* bare TiN(100), reaction RuCpEt(CO)2 → Ru(C5H5)(CO)2* + Et* (RuCpEt(CO)2 = dicarbonyl(cyclopentadienyl)(ethyl)ruthenium), 1.16 nm² cell: r2SCAN+rVV10 (remark: this method missed its lab check on barriers; a structure isn't fully relaxed) transition-state energy relative to the adsorbed state 1.43 eV, TS energy relative to separated reactants -0.33 eV
* amorphous Si3N4 with 4.3 NH2 and 4.3 NH per nm², carrying the product of CoCp(CO)2 → Co(C5H5)(CO)* + CO, reaction Co(C5H5)(CO)* + H2 → CoH(C5H5)(CO)* + H* (with that H on an atom that held the fragment), 1.16 nm² cell: HSE06-D3(BJ)//r2SCAN+rVV10 (remark: not checked against measurements; a spin crossing wasn't calculated; from a constrained structure, not a true saddle; its edge-sharing tetrahedra may be unusually reactive; its electronic state is in doubt; one patch of a glass that a learned potential made; the precursor's own reaction is doubtful; the slab has a lower form) transition-state energy relative to the adsorbed state 0.09 eV, TS energy relative to separated reactants -0.04 eV
* methylated amorphous SiO2 (a model of SiOCH), with 2.8 Si-CH3 and 1.4 OH per nm², carrying the product of O-H* + Ru(EtCp)(NC4H4) → O-Ru(EtCp)* + pyrrole, reaction Ru(EtCp)* + H2 → RuH(EtCp)* + H* (with that H on an atom that held the fragment), 1.45 nm² cell: rev-vdW-DF2//r2SCAN+rVV10 (remark: not checked against measurements; one patch of a glass that a learned potential made; the reference surface relaxed to a lower form; the slab may have a lower form) transition-state energy relative to the adsorbed state 1.03 eV, TS energy relative to separated reactants 0.56 eV, E(adsorbed products) − E(separated reactants) 0.51 eV
* H-terminated Si0.5Ge0.5(100)-(2×1) (one H per dimer atom), reaction Ru(dmbd)(CO)3 → Ru(dmbd)(CO)2* + CO (Ru(dmbd)(CO)3 = tricarbonyl(2,3-dimethylbutadiene)ruthenium), 1.22 nm² cell: optB88-vdW//r2SCAN+rVV10 (remark: r2SCAN+rVV10 missed its lab check on barriers; one random arrangement of the alloy) transition-state energy relative to the adsorbed state 1.51 eV, TS energy relative to separated reactants 0.79 eV
* w-CoO(0001) with a bridging OH density of 5.7 × 10¹⁴ cm⁻² (Co native oxide model), reaction C2H5O* + H2 → EtOH + H* at a full inhibitor layer of ethanol (bound by EtOH + OH* → C2H5O* + H2O; 5.7 per nm²), 1.40 nm² cell: optB88-vdW//r2SCAN+rVV10 (remark: r2SCAN+rVV10 missed its lab check on layers' densities and losses; includes a rearrangement of the surface; the reference surface relaxed to a lower form; this method nearly closes the oxide's gap) transition-state energy relative to the adsorbed state 0.57 eV
* bare Ru(0001), reaction Ir(MeCp)(chd) → Ir(chd)* + MeCp* (Ir(MeCp)(chd) = (1,3-cyclohexadiene)(methylcyclopentadienyl)iridium), 1.01 nm² cell: r2SCAN+rVV10 (remark: this method missed its lab check on barriers; a higher saddle may lie on the way; crowded by its periodic images; the adsorbed molecule has a nearly broken bond) transition-state energy relative to the adsorbed state 0.34 eV
* 4H-SiC(0001):H (one Si–H bond per topmost Si), reaction Si-H* + HfCp(NMe2)3 → Si-Hf(C5H5)(NMe2)2* + HNMe2 (HfCp(NMe2)3 = (cyclopentadienyl)tris(dimethylamido)hafnium), 0.98 nm² cell: HSE06-D3(BJ)//r2SCAN+rVV10 (remark: r2SCAN+rVV10 missed its lab check on barriers; from a constrained structure, not a true saddle; on the hexagonally stacked one of this polytype's two terraces) transition-state energy relative to the adsorbed state 1.67 eV, TS energy relative to separated reactants 0.87 eV
* Mo(110) (clean surface), reaction C8H17S* → C8H17* + S* at a full inhibitor layer of 1-octanethiol (bound by OctSH → C8H17S* + ½ H2; 5.9 per nm²), 1.54 nm² cell: rev-vdW-DF2//r2SCAN+rVV10 (remark: r2SCAN+rVV10 missed its lab check on layers' densities and losses) activation energy barrier 0.68 eV
* amorphous HfO2 with 6.7×10¹⁴ OH/cm², reaction O-H* + Hf(OiPr)4 → O-Hf(OiPr)3* + iPrOH (Hf(OiPr)4 = tetraisopropoxohafnium) at a full inhibitor layer of bis(dimethylamino)dimethylsilane (bound by SiMe2(NMe2)2 + H* → SiC4H12N* + C2H7N; 1.7 per nm²), less one molecule per cell,, 1.19 nm² cell: r2SCAN+rVV10 (remark: not checked against measurements; crowded by its periodic images; one patch of a glass that a learned potential made) transition-state energy relative to the adsorbed state 0.32 eV
* hydroxylated monoclinic ZrO2(-111), with 4.5 bridging OH per nm², carrying the product of O-H* + MoO2(acac)2 → O-MoO2(acac)* + Hacac, reaction MoO2(acac)* + H2 → (MoO2(acac)·H2)* (with its H-H bond parted), 1.33 nm² cell: optB88-vdW//r2SCAN+rVV10 (remark: not checked against measurements; a lower path may exist) transition-state energy relative to the adsorbed state 1.90 eV, TS energy relative to separated reactants 1.73 eV
* Pt(111) (clean surface), reaction [C5H4N]* + MoCl5 → Cl* + [C5H4N]MoCl4* at a full inhibitor layer of pyridine (bound by pyridine → C5H4N* + ½ H2; 4.2 per nm²), 1.67 nm² cell: optB88-vdW//r2SCAN+rVV10 (remark: not checked against measurements; from a constrained structure, not a true saddle; the adsorbed precursor is ionized, so this holds only at about one per cell) transition-state energy relative to the adsorbed state 1.77 eV
* W(110) (clean surface), reaction C3H9Si* → CH3* + C2H6Si* at a full inhibitor layer of chlorotrimethylsilane (bound by SiMe3Cl → SiC3H9* + Cl*; 2.0 per nm²), 1.48 nm² cell: optB88-vdW//r2SCAN+rVV10 (remark: r2SCAN+rVV10 missed its lab check on layers' densities and losses) activation energy barrier 0.70 eV
* CoSi2(111) terminating in a Si-Co-Si sandwich layer, without adsorbates, reaction C4H9S* → C4H9* + S* at a full inhibitor layer of butanethiol (bound by BuSH → C4H9S* + H*; 3.6 per nm²), 1.10 nm² cell: RPBE//r2SCAN+rVV10 (remark: r2SCAN+rVV10 missed its lab check on layers' densities and losses) activation energy barrier 1.36 eV
* amorphous WO3 with 4.1 OH/nm² (model of the native oxide on W), reaction O-H* + Mo(cht)(CO)3 → O-Mo(CO)3(cht·H)* (Mo(cht)(CO)3 = tricarbonyl(cycloheptatriene)molybdenum), 1.46 nm² cell: optB88-vdW//r2SCAN+rVV10 (remark: r2SCAN+rVV10 missed its lab check on barriers; a lower path may exist; one patch of a glass that a learned potential made) transition-state energy relative to the adsorbed state 0.98 eV, TS energy relative to separated reactants -0.07 eV
* Si(100)-(2×1), with one H on each dimer atom, carrying the product of Si-H* + Ru(tmm)(CO)3 → Si-Ru(CO)3(tmm·H)*, reaction Ru(CO)3(tmm·H)* + H2 → RuH(CO)3* + tmm·H2, 1.18 nm² cell: HSE06-D3(BJ)//r2SCAN+rVV10 (remark: not checked against measurements; the precursor's own reaction is doubtful) transition-state energy relative to the adsorbed state 1.27 eV, TS energy relative to separated reactants 1.22 eV, E(adsorbed products) − E(separated reactants) -0.56 eV, reaction energy including product desorption, relative to the separated reactants 0.60 eV, ΔE_des (gaseous product) 1.16 eV
* clean TiSi2(001) with the C54 structure, reaction HfCp(OMe)3 → Hf(OMe)3* + C5H5* (HfCp(OMe)3 = (cyclopentadienyl)trimethoxohafnium), 1.57 nm² cell: optB88-vdW//r2SCAN+rVV10 (remark: r2SCAN+rVV10 missed its lab check on barriers; a higher saddle may lie on the way; the saddle may be that of another motion; the slab has a lower form) transition-state energy relative to the adsorbed state 0.56 eV, TS energy relative to separated reactants -2.84 eV
* bare TiC(100), reaction HfCp(NMe2)3 → Hf(NMe2)3* + C5H5* (HfCp(NMe2)3 = (cyclopentadienyl)tris(dimethylamido)hafnium), 1.21 nm² cell: RPBE//r2SCAN+rVV10 (remark: r2SCAN+rVV10 missed its lab check on barriers; a higher saddle may lie on the way; a structure isn't fully relaxed; the saddle covers only part of the step) transition-state energy relative to the adsorbed state 0.67 eV, TS energy relative to separated reactants 2.45 eV
* hydroxylated w-ZnO(0001) with 5.6 bridging OH nm⁻², reaction O-H* + RuCp2 → O-Ru(C5H5)* + CpH (RuCp2 = bis(cyclopentadienyl)ruthenium), 1.08 nm² cell: rev-vdW-DF2//r2SCAN+rVV10 (remark: r2SCAN+rVV10 missed its lab check on barriers; the polar slab has an unscreened field) transition-state energy relative to the adsorbed state 1.78 eV, TS energy relative to separated reactants 1.21 eV
* amorphous Al2O3 with 7.2×10¹⁴ OH/cm², reaction O-H* + MoO2(acac)2 → O-MoO2(acac)* + Hacac (MoO2(acac)2 = bis(acetylacetonato)dioxomolybdenum) at a full inhibitor layer of aniline (bound by aniline + OH* → C6H6N* + H2O; 4.5 per nm²), 1.11 nm² cell: HSE06-D3(BJ)//r2SCAN+rVV10 (remark: not checked against measurements; a surface atom is drawn up, over an unknown barrier; crowded by its periodic images; from a constrained structure, not a true saddle; one patch of a glass that a learned potential made; the slab has a lower form) transition-state energy relative to the adsorbed state 5.61 eV
* Cu(100) (clean surface), reaction Ru(EtCp)2 → C14H17Ru* + H* (by C-H scission; Ru(EtCp)2 = bis(ethylcyclopentadienyl)ruthenium) at a full inhibitor layer of (dimethylamino)trimethylsilane (bound by SiMe3(NMe2) → SiC5H14N* + ½ H2; 2.0 per nm²), 1.01 nm² cell: r2SCAN+rVV10 (remark: not checked against measurements; crowded by its periodic images) transition-state energy relative to the adsorbed state 1.98 eV
* clean tungsten-terminated WC(0001), reaction Ru(tmm)(CO)3 → C7H5O3Ru* + H* (by C-H scission; Ru(tmm)(CO)3 = tricarbonyl(trimethylenemethane)ruthenium), 0.88 nm² cell: rev-vdW-DF2//r2SCAN+rVV10 (remark: r2SCAN+rVV10 missed its lab check on barriers; the adsorbed molecule has a nearly broken bond) transition-state energy relative to the adsorbed state 0.58 eV
* disordered RuO2 adlayer on Ru(0001) with surface OH coverage of 3.8 per nm² (model of native RuOx on Ru), reaction Ru(EtCp)2 → C14H17Ru* + H* (by C-H scission; Ru(EtCp)2 = bis(ethylcyclopentadienyl)ruthenium) at a full inhibitor layer of butylphosphonic acid (bound by BuPO3H2 + OH* → PC4H10O3* + H2O; 3.8 per nm²), less one molecule per cell,, 1.57 nm² cell: r2SCAN+rVV10 (remark: not checked against measurements; a higher saddle may lie on the way; an unconfirmed saddle; one patch of a glass that a learned potential made; the reference layer relaxed to a lower form) transition-state energy relative to the adsorbed state 2.08 eV
* bare Ir(111), reaction RuCp2 → C10H9Ru* + H* (by C-H scission; RuCp2 = bis(cyclopentadienyl)ruthenium), 1.02 nm² cell: r2SCAN+rVV10 (remark: this method missed its lab check on barriers; a higher saddle may lie on the way; crowded by its periodic images; the adsorbed molecule has a nearly broken bond) transition-state energy relative to the adsorbed state 1.34 eV
* Co(0001) (clean surface), reaction Mo(PhEt)2 → Mo(PhEt)* + PhEt* (Mo(PhEt)2 = bis(ethylbenzene)molybdenum), 1.47 nm² cell: optB88-vdW//r2SCAN+rVV10 (remark: r2SCAN+rVV10 missed its lab check on barriers; from a constrained structure, not a true saddle; the adsorbed molecule has a nearly broken bond) transition-state energy relative to the adsorbed state 0.15 eV